Simulation summary

CrFe₅Al₂ (space group I4/mmm) | MS1 | density of states within about 0.2 eV of the Fermi level 0.424 states/eV per atom | spin polarisation near the Fermi level 76.91 % | largest spin moment on one atom 2.581 μB
CrCo₂Ge (space group P4/mmm), under 4 GPa | MS-B86bl | density of states within about 0.2 eV of the Fermi level 0.340 states/eV per atom | mean Fermi velocity 3.307 10⁵ m/s | spin polarisation near the Fermi level 94.88 % | largest spin moment on one atom 2.158 μB
La₂Ir₄GeSn₃ (space group P-4m2) | TM | density of states within about 0.2 eV of the Fermi level 0.598 states/eV per atom
Ga3As2Sb (space group Immm), on the lattice of In3As2Sb | r2SCAN | density of states within about 0.2 eV of the Fermi level 0.597 states/eV per atom
Cu4MgSn (space group C2/m), on the lattice of Cu4ZnSn | BEEF-vdW | density of states within about 0.2 eV of the Fermi level 0.247 states/eV per atom
Sc₂YB₂N₅ (space group R3m), under 1.5 GPa | LDA | density of states within about 0.2 eV of the Fermi level 0.457 states/eV per atom
MnFe3 (space group Pmmn) | r2SCAN | density of states within about 0.2 eV of the Fermi level 1.099 states/eV per atom | spin polarisation near the Fermi level -35.19 % | largest spin moment on one atom 3.033 μB
NiSiP₂ (space group P-4m2), biaxially strained by +1% in the (001) plane, cell otherwise fixed | r2SCAN | density of states within about 0.2 eV of the Fermi level 0.412 states/eV per atom | mean Fermi velocity 5.044 10⁵ m/s | energy relative to the unstrained cell 2.377 meV/atom | mean in-plane stress, positive in tension 2.272 GPa